crystal, space group, system, method, result
hexagonal TiCu2Al, P63/mmc, "Mn on the Cu site (Mn_Cu), 1 in 16", hybrid DFT (HSE06), substitution energy E_sub 1.71 eV
monoclinic MgZnSn3O8, Cm, "neutral missing O atom (v_O) (site 3 of 6), 26-atom cell", hybrid DFT (HSE06), calculated largest gap near EF 2.477 eV; calculated HOMO-LUMO gap 2.477 eV
cubic Pd2CuAs, Fm-3m, -, vdW-DF3-opt2, electronic DOS in a window of about ±0.4 eV centered on the Fermi energy 0.427 states/eV per atom
triclinic Y12Pb2As7Sb7, P-1, close pair, r2SCAN+SOC, electronic DOS in a window of about ±0.4 eV centered on the Fermi energy 0.270 states/eV per atom